Simulation summary

* model SiOCH: methylated a-SiO2, 2.8 Si-CH3 nm⁻², 1.4 OH nm⁻², butylamine adsorbed, simulation cell cross-section 1.45 nm²: HSE06-D3(BJ)//r2SCAN+rVV10 (remark: not checked against measurements; one patch of a glass that a learned potential made; the slab may have a lower form) molecular adsorption energy (negative if bound) -1.12 eV